We ran r2SCAN on HSE06 geometries on the (O_N–Si_B) defect complex in h-BN (at the measured lattice, charge +1, spin 1/2, about Cs symmetry, nucleus: B with 3 N at 1.44 to 1.45 Å, 3.21 Å from the atom with the most spin, mean of 2 alike) and found that its C_Q(¹¹B) is 3.73 MHz and its net spin within the atom's Voronoi cell is 0.006 electrons.